Simulation summary

| Formula | Space group | Case | Method | Remark | Formation energy relative to that of Cl's most stable site (extreme Al-rich limit, where a native defect costs no energy) [eV] | Formation energy relative to that of Cl's most stable site (extreme Li-rich limit, where a native defect costs no energy) [eV] | Formation energy relative to that of Cl's most stable site (chemical potentials midway between their two extremes) [eV] |
|---|---|---|---|---|---|---|---|
| Al3Li | Pm-3m | interstitial Cl | RPBE | not checked against measurements; a lower pair with a displaced host atom isn't counted | 0.80 | 0.91 | 0.85 |